At the r2SCAN level, orthorhombic Hf3Si3N8 in Imm2 shows a hole effective mass (harmonic mean over directions) of 0.667 mₑ.